Within r2SCAN meta-GGA, an O atom (bonded to 1 In and 3 Zn; 3.37 Å from the defect) at interstitial H (charge -1; as H on metal; nearest metals Zn at 1.7 Å, In at 1.8 Å, Ga at 2.5 Å, Zn at 3.3 Å and Zn at 3.3 Å) in amorphous InGaZnO<sub>4</sub> quenched at 270 K/ps (remark: such values missed their lab check; a learned potential made the glass; usually not the lowest form at this charge) is found to have a quadrupole coupling C_Q of ¹⁷O of 2.46 MHz and a field-gradient asymmetry η of 0.81.